DFT results

compound	symmetry	functional	E_f [eV/atom]
rhombohedral ordered Cd0.2Zn0.8O	R3m, No. 160	MACE-MPA-0 (machine-learned potential)	-1.46
hexagonal ordered AgGa0.5Al0.5O2	P-6m2, No. 187	GGA-PBE	-1.60